Simulation summary

## the aqueous cleavage of the Si-O bond of Si(OH)3-OB(OH)2 (a cluster model of borosilicate glass) by HF with HCl, 3 further explicit waters, etchant at 1 mol/L, its parts already together, associative path
r2SCAN-D4/SMD//B3LYP-D4 results
remark: this method missed its lab check
ΔG of the reactant complex vs. separated reactants (25 °C): 13.3 kJ mol⁻¹
Gibbs free energy of the first transition state (Si-F bond formation and H transfer) relative to the separated reactants at 25 °C: 47.2 kJ mol⁻¹
free energy of intermediate 1 (adduct) at 25 °C with respect to the separated reactants: 19.6 kJ mol⁻¹
Gibbs free energy of the second transition state (H transfer) relative to the separated reactants at 25 °C: 26.5 kJ mol⁻¹
Gibbs free energy of the second intermediate (adduct) relative to the separated reactants at 25 °C: 22.1 kJ mol⁻¹
free energy of the third transition state (Si-O bond breaking) with respect to the isolated reactants at 25 °C: 25.3 kJ mol⁻¹

## TaC (Fm3̄m), Ga diffusion via vacancies, on C's site, paired with a vacancy of C
PBEsol on r2SCAN geometries results
remark: not checked against measurements
solute–vacancy binding energy (positive = attractive): 0.07 eV

## amorphous Si3N4 with 4.3 NH2 and 4.3 NH per nm², C atom (in a molecule with no bond to the surface; bonded to 3 H and C; one of 2 alike) of intact adsorbed iPrOH, coverage 0.86 per nm²
r2SCAN ΔSCF on r2SCAN+rVV10 geometries results
remark: not checked against measurements; one small patch, and a learned potential made the glass; the surface is metastable, as it has a lower form
C 1s CLS referenced to C bonded to 3 H and C in the free iPrOH molecule, mean of 2 such atoms: -1.47 eV
initial-state part of the C 1s shift (relative to C bonded to 3 H and C in gaseous iPrOH, a mean over 2 such atoms): -0.32 eV
final-state (screening) part of the C 1s shift (relative to C bonded to 3 H and C in gaseous iPrOH, a mean over 2 such atoms): -1.15 eV

## the gas-phase dissociative ionization e⁻ + Ru(NMe2)2 → Ru(NMe2)⁺ + NMe2 + 2 e⁻
CCSD(T)//ωB97X-D3(BJ) results
remark: not checked against measurements; a ground state's spin is unsure
0 K thermochemical limit for the reaction: 9.86 eV

## adsorbate-free TiN(100), ordered monolayer of the carboxylic acid C12H24O3 (R-COOH → RCOO* + ½ H2, R = 11-hydroxyundecyl), 3.74 molecules per nm², 1 per cell
rev-vdW-DF2 results
remark: this kind of calculation missed its lab check
monolayer thickness d between the uppermost atoms of the uncoated substrate and of the molecules, neglecting H: 12.3 Å

## non-crystalline Ga-Zn oxide of metal composition Ga:Zn = 1:1, O atom (bonded to 1 Ga and 3 Zn; to 1 Ga and 2 Zn without the defect; 3.09 Å from the defect) at interstitial H (charge -1; as H on metal; nearest metals Zn at 1.7 Å, Ga at 1.8 Å, Zn at 3.1 Å, Zn at 3.2 Å and Ga at 3.2 Å)
HSE06 on r2SCAN geometries results
remark: such values missed their lab check; a learned potential made the glass; usually not the lowest form at this charge
C_Q(¹⁷O): -4.02 MHz

## CHNH₂(a) → CNH₂(a) + H(a) on CoSi₂(110)-Co/Si
r2SCAN+rVV10//rev-vdW-DF2 results
remark: the same calculation in rev-vdW-DF2 missed its lab check
transition-state energy relative to the adsorbed reactant: 1.03 eV

## ordered Ga₀.₈₇₅Al₀.₁₂₅As (F4̄3m), Sr dopant on an Al site (Sr_Al), an ordered alloy
DD-RSH-CAM results
remark: may be too deep; this method missed its lab check on levels
free-to-bound emission linewidth at 300 K (electron capture in charge state 0): 0.27 eV

## wurtzite ZnO (P6₃mc), Ag–S complex (Ag_Zn–S_O), charge 0, spin 1/2, about C3v symmetry, nucleus: S with 3 Zn at 2.27 Å and 1 Ag at 2.32 Å, part of the defect, 2.32 Å from the atom with the most spin
HSE06 results
³³S NQCC: -20.4 MHz
EFG asymmetry parameter η: 0.00
site spin magnetisation (Voronoi-cell integration): 0.321 electrons
Ns↑ − Ns↓ in the atom's PAW sphere: 0.014 electrons
integrated p spin density inside the atomic PAW sphere: 0.206 electrons

## vapor-phase conversion of PtCl₂(CO)₂ into PtH(GeH₃)Cl₂(CO)₂ via GeH₄ oxidative addition
CCSD(T)//ωB97X-D3(BJ) results
remark: the same calculation in ωB97M-V missed its lab check on transition metals' reaction enthalpies
ΔHr(T = 298 K): 14.6 kJ mol⁻¹

## non-crystalline In-Ga oxide of metal composition In:Ga = 1:2, O atom (bonded to 1 In and 2 Ga; 2.14 Å from the defect) at interstitial H (charge +1; as a hydroxyl; nearest metals Ga at 2.4 Å, Ga at 2.4 Å, Ga at 3.0 Å, Ga at 3.1 Å and In at 3.4 Å)
r²SCAN results
remark: such values missed their lab check; a learned potential made the glass
C_Q(¹⁷O): 3.02 MHz
EFG asymmetry parameter η: 0.44

## Al₃Ni₂ (P3̄m1), migration of the Br interstitial, at rest Br takes a site of Ni and pushes that atom out, in the fastest direction, within the (001) plane
RPBE + harmonic transition-state theory on rescaled r2SCAN geometries and vibrations results
remark: not checked against measurements; the lowest interstitial has a host atom off its site, which may take a high barrier to reach; one saddle of the network is mostly a move of host atoms, with an assumed prefactor; most of the impurity would be trapped at vacancies, so a measured diffusivity would be lower; reaching this path from the most stable site may cost more
log₁₀ D (D in m²/s) at 100 °C: -18.8
log₁₀ D (D in m²/s) at 400 °C: -13.7
log₁₀ D (D in m²/s) at 800 °C: -11.3
effective activation energy of diffusivity, −kB d(ln D)/d(1/T), at 400 °C: 0.86 eV
log10 D0 (D0 in m²/s, T = 400 °C): -7.3

## substitutional zirconium on an hafnium site in a-Hf₄₁Si₁₁N₄₈, mean over sites
r²SCAN results
remark: a learned potential made the glass
net Bader charge of Zr: 1.93 e
Bader atomic volume of Zr: 12.9 Å^3
atomic magnetic moment of Zr: 0 μB
shortest Zr–X distance (X = any atom): 2.15 Å

## an extra Ge atom in amorphous Mo2C, relaxed from the largest voids, mean over sites
r²SCAN results
remark: a learned potential made the glass
net Bader charge on Ge at the saddle point of the lowest-barrier jump: -0.34 e
Ge Bader volume in the transition state for the lowest-barrier migration hop: 14.7 Å^3
μ(Ge) at the saddle point, lowest-barrier hop: 0 μB
dNN(Ge) at the saddle point of the lowest-barrier hop: 2.25 Å

## W diffusion along the Σ9 (221)[1-10] symmetric tilt grain boundary in bcc Mo
PBEsol results
remark: the same calculation in r2SCAN missed its lab check
ΔE_sub of W relative to the most stable W state there: 0.00 eV
energy of the W_Mo–v_Mo pair above the most favourable W configuration there: 0.64 eV
energy of the W interstitial/interstitialcy relative to the lowest-energy W configuration there: 0.72 eV

## bixbyite In₂O₃, Te dopant on an O site (Te_O), net spin 1 μB at charge +3 and 0 μB at charge +2, in a metastable form at charge +3
HISS results
remark: it has rearranged away from the named sites; one charge is never the lowest (negative U); the host also self-traps holes; such values missed their lab check
photon energy of vertical emission on hole capture at charge +2, if radiative: 0.09 eV
E_abs for hole photoemission to the valence band from q = +3 (vertical): 2.34 eV

## CH₂CHCHC* → CHCHCHC* + H*, Al/Cu-terminated η2-CuAl(001), axes b < c < a
RPBE//rev-vdW-DF2 results
transition-state energy relative to the adsorbed reactant: 1.11 eV

## bilayer of a-Al₂O₃ on top of a-InGaZn₄O₇, O atom (bonded to 1 H at 0.97 Å and 2 Al at 1.83 to 1.91 Å; bonded to the added H; 2.6 Å into the amorphous Al2O3 from the interface) at an O vacancy with added 2 H (charge +2; 1.2 Å into the amorphous Al2O3 from the interface) in a stack
HSE06 ΔSCF results
remark: atoms' shifts narrowly missed their lab check; one small model of the interface; includes a wider rearrangement of the stack
O 1s core-level shift with respect to the mean binding energy in the interior of a-Al₂O₃ without the defect: 2.02 eV

## Ag diffusion along the Σ11 (113)[1-10] symmetric tilt grain boundary in fcc Ir
PBEsol results
remark: the same calculation in r2SCAN missed its lab check
ΔE_sub of Ag relative to the most stable Ag state there: 0.00 eV
energy of the Ag_Ir–v_Ir pair above the most favourable Ag configuration there: 1.27 eV

## pre-reaction complex of the gas-phase protolysis Ta(CH₃)₃Cl₂ + HBr → Ta(CH₃)₂BrCl₂ + CH₄, singlet
ωB97X-D3(BJ) results
d(Ta–C) for the bond broken by the reaction: 2.14 Å
Mayer bond order of the Ta–C bond broken in the reaction: 1.12
d(H–Br) for the bond broken by the reaction: 1.42 Å
Mayer bond order of the H–Br bond broken in the reaction: 0.95
Ta-Br bond distance (bond that forms during the reaction): 4.13 Å
Mayer bond order of the new Ta–Br bond made by the reaction: 0.06

## zinc blende GaP (F4̄3m), Os dopant on a Ga site (Os_Ga), net spin 1 μB at charge 0 and 2 μB at charge -1
r2SCAN + one-dimensional multiphonon theory with HSE06 coupling results
remark: the spin is unsure; from an extrapolated curve; other routes probably dominate; such values missed their lab check badly, and real capture can be far faster
σn (direct multiphonon, 300 K, q = 0): 8.7e-19 cm²

## Al_In defect near the interface between amorphous Al₂O₃ and the amorphous In₃GaZn₂O₈ beneath it, 2.3 Å into the amorphous In3GaZn2O8 from interface 1, at a site bonded to 5 O
TASK results
remark: one site in one model; shallow levels aren't counted
most stable charge state over the full EF range of the a-In₃GaZn₂O₈ bandgap: 0.00 e

## ordered Hf₀.₅Zr₀.₅O₂ (Pc), Ti–H complex (Ti_Hf–Hᵢ), polar orthorhombic phase, Hf and Zr in alternate (001) planes, charge -3, spin 1, about C1 symmetry, nucleus: Zr with 7 O at 2.07 to 2.34 Å, 3.4 Å from the atom with the most spin
DD-PBE0 on HSE06 geometries results
remark: hardly checked against measurements for such a metal; the isotropic part is numerically unsure by about 3 MHz; the isotropic part lacks core polarization
isotropic component of the ⁹¹Zr hyperfine tensor: 1.39 MHz

## bare hexagonal La2O3(0001), C atom (bonded to H and 2 O, and to O of the surface) of intact adsorbed HCOOH, coverage 0.83 per nm²
r2SCAN ΔSCF on r2SCAN+rVV10 geometries results
remark: its lab check passed, but had no case like this; at best metastable, as a reacted form is lower; a bond of the surface opens; a little less sure, as it converged slowly
binding energy Eb of the carbon 1s level with respect to the vacuum level of the surface without adsorbates (calibrated to one measured line): 293.15 eV